Calculations on GaInSeS (R3m) with r2SCAN+rVV10 yield an E$_b$ (hydrogenic donor) of 28.2 meV, an a$_B$* of a hydrogen-like donor of 29.0 Å and a total (electronic + ionic) dielectric constant ε$_0$ for screening of a point charge of 8.8.
With RPBE, we obtain for Pd$_2$Zr$_4$N (Fd$\bar{3}$m) (remark: −3.43 eV and −3.06 eV on other faces) an E$_{ads}$(O) from RPBE of -3.329 eV.
With r2SCAN, we obtain for Ta$_4$SiC$_2$(10$\bar{1}$2) (P6$_3$/mmc) a specific surface energy of 2.74 J m-2.
Calculations on FeMoB (Pnma) with r2SCAN yield a compression modulus of 265 GPa.
With r2SCAN+rVV10, we obtain for CrGeS$_3$ (R$\bar{3}$) a crystallographic density D$_x$ of 3.79 g/cm^3, a ΔE vs. competing phases of 30 meV per atom and a cohesive energy of 4.09 eV/atom.
Calculations on a neutral missing Sb atom in Cu$_3$SbTe$_4$ (I$\bar{4}$2m) with r2SCAN+rVV10 yield a vacancy-induced change in total magnetic moment of 0.00 μB.
With r2SCAN, we obtain for Al$_2$Ge$_2$O$_7$(11$\bar{1}$) (C2/c) (atoms: as cut) a semi-local DFT ionization potential (IP) of 7.22 eV and an EA (semi-local DFT) of 2.78 eV.
Calculations on AgIn16Ga15Sb32 (I-4m2) with HSE06 yield a computed band-gap energy of 0.00 eV.
Calculations on the (112) surface of Fe2MnAl (I4/mmm) with RPBE yield an E$_{ads}$(O) from RPBE of -0.64 eV, an E$_{ads}$(N) from RPBE of -0.71 eV and a DFT-RPBE ΔΔE_ads(N − O) of -0.069 eV.
Calculations on YbCeSe$_3$ (Cmcm) with r2SCAN+rVV10 yield a crystallographic density D$_x$ of 6.99 g/cm^3, a ΔE vs. competing phases of 11 meV per atom, a cohesive energy of 5.02 eV/atom and a total density of states (TDOS) at E$_F$ of 1.57 per eV per atom.
With HSE06, as a correction to r2SCAN+rVV10, we obtain for GaCdSbTe(11$\bar{2}$0) (R3m) an IP_HSE06 of 5.08 eV and a HSE06 electron affinity of 4.21 eV.
Calculations on Rh2Pd13 (P-3m1) with PBEsol yield a shear modulus of elasticity of 64 GPa and a Young modulus of 174 GPa.
With a learned potential (on structures that it relaxed and DFT didn't), we obtain for Lu2ZrO5 (Cmcm) (ion: Cu, by: interstitial, directions: 1) a lowest barrier to long-range interstitial Cu migration from a machine-learned interatomic potential of 1.33 eV.
With r2SCAN, we obtain for La$_4$Sb$_3$S (R$\bar{3}$m) a compression modulus of 60 GPa.
Calculations on Be$_2$GeSiN$_4$ (Pc) with HSE06 yield a computed band-gap energy of 6.10 eV.
Calculations on ZnCu$_2$GeTe$_2$S$_2$ (P1) with r2SCAN yield a net magnetic moment μ of 0.00 μB per atom.
Calculations on SbSe$_2$(001) (C2/m) with band alignment in G0W0 (on r2SCAN's bands) yield a G0W0 ionization potential of 5.44 eV and a G0W0 electron affinity of the most stable surface of 4.42 eV.
With HSE06, we obtain for Mo$_5$SrO$_8$ (P2$_1$/c) a cell volume per atom of 11.5 Å³/atom.
With r2SCAN, we obtain for Pt2AgH2 (I4/mmm) a formation energy from the elements of 0.11 eV/atom.
Calculations on MgTeO4 (P2/c) with HSE06+D3 yield a net magnetic moment μ of 0.00 μB per atom.
Calculations on D019 trititanium aluminide(10$\bar{1}$0) with r2SCAN yield a specific surface energy of 2.21 J m-2.
Calculations on FeTi15S32 (C2) with r2SCAN yield a computed band-gap energy of 0.00 eV.
With r2SCAN, we obtain for HgBa$_2$O$_3$(10$\bar{1}$4) (R$\bar{3}$m) an ionization potential (IP) of 3.94 eV.
With r2SCAN, we obtain for ThBC (P4$_1$22) a crystallographic density D$_x$ of 9.29 g/cm^3, a ΔE vs. competing phases of -24 meV per atom, a cohesive energy of 7.16 eV/atom and a total density of states (TDOS) at E$_F$ of 0.33 per eV per atom. Measurements on it find a density of 9.47 g/cm³ (from unit cell).